Calculated properties

Formula  Theory  Remark  0 K thermochemical threshold energy [eV]
Mg⁺ + O<sub>2</sub>CH⁻ ion-pair channel in electron collisions with gas-phase Mg(O<sub>2</sub>CH)  ωB97M-V//ωB97X-D3(BJ)  not checked against measurements  7.72